First-principles data

With mTASK, we obtain for Cs$_2$H$_2$S (space group No. 15) (remark: doubtful) a hole conductivity effective mass (directional harmonic mean) of 2.835 m_0.

With r2SCAN+rVV10+SOC, we obtain for Ag$_4$HfTe$_3$S (space group No. 8) a hole conductivity effective mass (directional harmonic mean) of 0.633 m_0.

Calculations on RbHgBiBr$_6$ (space group No. 149) with PBEsol+D3(BJ) (remark: doubtful) yield a hole conductivity effective mass (directional harmonic mean) of 3.071 m_0.

Calculations on ordered In$_{0.2}$Ga$_{0.8}$As$_{0.2}$P$_{0.8}$ (space group No. 160) with PBEsol yield a hole conductivity effective mass (directional harmonic mean) of 0.191 m_0, a polycrystalline shear modulus in the Voigt-Reuss-Hill approximation of 45.12 GPa, a Hill Young's modulus E$_H$ of 113.2 GPa, a c$_{11}$ of 143.3 GPa and a c$_{12}$ of 45.75 GPa.

With HLE17, we obtain for ordered Rb$_{0.5}$Na$_{0.5}$ScS$_2$ (space group No. 187) a hole conductivity effective mass (directional harmonic mean) of 0.717 m_0.

Calculations on ordered RbSbS$_{0.5}$TeSe$_{0.5}$ (space group No. 1) with r2SCAN (remark: doubtful) yield a hole conductivity effective mass (directional harmonic mean) of 1.322 m_0.

Calculations on MnBa2H7 (space group Cm, no. 8) with HISS+SOC (remark: doubtful) yield a hole conductivity effective mass (directional harmonic mean) of 9.013 m_0.

Calculations on RbHCl$_2$ (space group No. 140) with r2SCAN-L (remark: doubtful) yield a hole conductivity effective mass (directional harmonic mean) of 1.607 m_0.